Simulation summary

Compound & Symmetry & System & Functional & Valence band maximum below the vacuum level [eV] \\
\hline
yttrium orthoniobate(010) surface & P2/c & 5.4 Å film & BLYP & 6.70 \\